Simulation summary

Within PBEsol, LiPd2H2 in I4/mmm is found to have a logarithmic mean energy of the phonons that couple of 35.3 meV, a London penetration depth without defects of 42 nm, a coherence length without defects of 4968 nm, a spread of the superconducting gap over the Fermi surface of 160 % and a product of λ and the phonons' mean square energy of 1506 meV².
Within PBEsol, LiZn2Al in Pmmn is found to have a logarithmic mean energy of the phonons that couple of 18.9 meV and a product of λ and the phonons' mean square energy of 157 meV².
SrTc2P2 in I4/mmm was studied in PBEsol, where its logarithmic mean energy of the phonons that couple equals 17.1 meV, its London penetration depth without defects equals 58 nm, its coherence length without defects equals 101 nm, its spread of the superconducting gap over the Fermi surface equals 92 % and its product of λ and the phonons' mean square energy equals 388 meV².
Within PBEsol, NaTl2Sn in I4/mmm is found to have a logarithmic mean energy of the phonons that couple of 5.0 meV, a London penetration depth without defects of 50 nm, a coherence length without defects of 243 nm, a spread of the superconducting gap over the Fermi surface of 28 % and a product of λ and the phonons' mean square energy of 38 meV².
Within PBEsol, PdCuBe2 in P4/mmm is found to have a logarithmic mean energy of the phonons that couple of 22.1 meV, a London penetration depth without defects of 31 nm, a coherence length without defects of 6260 nm and a product of λ and the phonons' mean square energy of 378 meV².
Within PBEsol, L12 NbRu3 in Pm-3m is found to have a logarithmic mean energy of the phonons that couple of 18.0 meV, a London penetration depth without defects of 32 nm, a coherence length without defects of 67 nm, a spread of the superconducting gap over the Fermi surface of 57 % and a product of λ and the phonons' mean square energy of 277 meV².
Within PBEsol, γ-MoC is found to have a logarithmic mean energy of the phonons that couple of 45.6 meV and a product of λ and the phonons' mean square energy of 554 meV².
Within PBEsol, Rh2P in Fm-3m is found to have a logarithmic mean energy of the phonons that couple of 20.2 meV and a product of λ and the phonons' mean square energy of 129 meV².
Within r2SCAN, cubic perovskite CaPdH3 is found to have a logarithmic mean energy of the phonons that couple of 71.7 meV and a product of λ and the phonons' mean square energy in r2SCAN of 2606 meV².
CaPtP in I41md was studied in PBEsol, where its logarithmic mean energy of the phonons that couple equals 15.5 meV, its London penetration depth without defects equals 59 nm, its coherence length without defects equals 1203 nm and its product of λ and the phonons' mean square energy equals 188 meV².
RuPdAl2 in Fm-3m was studied in PBEsol, where its logarithmic mean energy of the phonons that couple equals 19.7 meV and its product of λ and the phonons' mean square energy equals 123 meV².
Within PBEsol, RhHg4 in Im-3m is found to have a logarithmic mean energy of the phonons that couple of 6.4 meV, a London penetration depth without defects of 68 nm, a coherence length without defects of 249 nm, a spread of the superconducting gap over the Fermi surface of 18 % and a product of λ and the phonons' mean square energy of 52 meV².